Simulation summary

In2LiSbTe2 [I-4m2]; TM; calculated band gap: 0.69 eV
Cd2Hg3Te5 [R3m]; r²SCAN; volume: 35.4 Å³/atom
SrPdCl4 [I4/mcm]; PBEsol; mean electron mass: 0.67 m_e
HfMo3S6Te2 [P3m1]; rVV10; volume: 21.3 Å³/atom
CdGaSbTe [Cm]; HSE06; lattice constant a: 7.707 Å; lattice constant b: 4.450 Å; lattice constant c: 7.879 Å; density: 5.611 g/cm³; mean distance to the nearest neighbour: 2.711 Å; mean distance from Ga to its 4 nearest neighbours: 2.690 Å
KLuTe2 [R-3m]; HSE06; calculated band gap: 1.94 eV
I2O6RbTl [Pm], with the lattice vectors of KRbI2O6; r²SCAN (remark: without LO-TO splitting); top optical phonon: 797 cm-1
PdTa2 [I4/mcm]; PET-MAD-S 1.6 (machine-learned potential); energy of formation: -0.08 eV/atom
Mo2NbSi4V [Pmm2]; HSE06 (remark: doubtful: it includes the strain energy of another functional's geometry); energy of formation: -0.29 eV/atom
GeIn4O14Si3 [P1]; PBEsol (remark: doubtful: the cell isn't fully relaxed); energy of formation: -2.15 eV/atom
CdS2TeZn2 [Imm2]; r²SCAN (remark: without LO-TO splitting); top optical phonon: 294 cm-1
GeSb2Se4 [R-3m]; HISS+SOC; calculated band gap: 0.45 eV
CGe6Sn [P3m1], +2.25% strain applied along the [0001] axis; HSE06; calculated band gap: 0.00 eV
Ga3AlP2Sb2 [Cmm2], +1.5% uniaxial strain along [001]; r2SCAN+rVV10; calculated band gap: 0.52 eV
AlInN2 [R-3m], ε_biax = +1.2% in the (0001) plane; MN15-L; calculated band gap: 2.20 eV; vs experiment: Al0.5In0.5N (alloy, wurtzite, P63mc): optical gap = 2.56 eV (film, sputtered on sapphire, degenerate n-type 10^20-10^21 cm-3, Burstein-Moss shifted)
Cd3SSe2 [Cm]; r²SCAN; highest zone-centre vibration of the computed cell: 269.8 cm⁻¹
SrCaAsI [R3m]; HSE12s; volume: 33.7 Å³/atom
Ga4InP5 [I-4m2]; r²SCAN; density: 4.280 g/cm³; mean distance to the nearest neighbour: 2.385 Å; lattice constant a: 3.913 Å; lattice constant c: 27.81 Å; mean distance from the P site to its 4 nearest neighbours: 2.401 Å
Mg2HgZn5Te8 [P3m1]; PBEsol+D3(BJ); volume: 29.7 Å³/atom
SrFeRhP2 [I-4m2]; rev-vdW-DF2; density of states within about 0.4 eV of the Fermi level: 0.476 states/eV per atom
Ag3F7Si [Cm], ε_biax = +3% in the (100) plane; PBEsol; energy relative to the unstrained cell: 5.615 meV/atom; mean in-plane stress, positive in tension: 1.915 GPa
In2N7Sc2Y3 [R-3m]; LDA (VWN); calculated band gap: 0.70 eV
Ta3Mo2WB6 [C2]; HSE06; volume: 10.7 Å³/atom
Cd3Hg2STe4 [Imm2]; Stillinger-Weber (force field); bulk modulus: 46 GPa